DFT results

Ca3 Cu2 O6 Sr1 [No. 8] | r²SCAN shifted to the HSE06 gap | refractive index n (λ → ∞): 2.11 | optical permittivity ε_opt: 4.46 | RI at 589 nm: 2.24 | long-wavelength birefringence: 0.601 | refractive-index anisotropy at 589 nm: 0.833 | direct absorption onset at α = 1 μm⁻¹: 3.47 eV
Y2SnBi [Cmcm] | r²SCAN+rVV10 | color coordinate L*: 72 | CIELAB a* (+ red, − green): 0.00 | CIELAB yellow-blue coordinate b*: -2 | CIELAB chroma C*: 2
Cu1 Ir1 N1 Sr2 [No. 123] | r2SCAN | strontium electric field gradient (V_zz): -10.2 ×10²¹ V/m² | electric field gradient asymmetry η at the strontium nucleus: 0.33 | Sr quadrupolar coupling constant C_Q (absolute value): 75.6 MHz | highest zero-field quadrupole resonance frequency of the Sr nuclei: 12.5 MHz | copper electric field gradient (V_zz): -0.88 ×10²¹ V/m² | electric field gradient asymmetry η at the copper nucleus: 0.00
Pt1 Rh1 Ru1 V1 [No. 47] | r2SCAN | shear modulus G: 181 GPa | elastic modulus (E): 450 GPa | Poisson's ratio ν: 0.24 | crystallographic density D_x: 13.6 g/cm³ | incompressibility K: 292 GPa | universal anisotropy index A^U: 0.41
Yb3InC [Pm-3m] | r2SCAN | absolute local spin moment on Yb including SOC: 0.30 μ_B | absolute local spin moment on In including SOC: 0.16 μ_B | absolute local spin moment on C including SOC: 0.10 μ_B | total spin magnetization with SOC: 1.43 μB per formula unit
F6 Gd1 K2 [No. 189] | r2SCAN | calculated band-gap energy: 0.09 eV
Mn1 Rh2 Sc1 [No. 225] | r2SCAN | volume-normalised absorption cross-section of a small spherical particle in water over 400–700 nm: 15 μm²/μm³ | volume-normalised absorption cross-section of a small spherical particle in water over 700–1350 nm: 4.0 μm²/μm³
Ga5 Ni1 Sc2 [No. 139] | r2SCAN | cell volume per atom: 16.0 Å3/atom
In1 Ni6 Ta1 [No. 123] | r2SCAN | volume-normalised absorption cross-section of a small spherical particle in water over 400–700 nm: 13 μm²/μm³ | volume-normalised absorption cross-section of a small spherical particle in water over 700–1350 nm: 2.3 μm²/μm³
ZnRhF6 [R-3] | r2SCAN | total magnetic moment per atom: 0.12 μB per atom
CaNiGe2O6 [C2/c] | r²SCAN+U | hole effective mass along the c axis: 2.7 m₀ | hole effective mass along [010]: 21 m₀
Hf5 S1 Sn3 [No. 193] | r2SCAN | Fermi-level density of states: 0.38 per eV per atom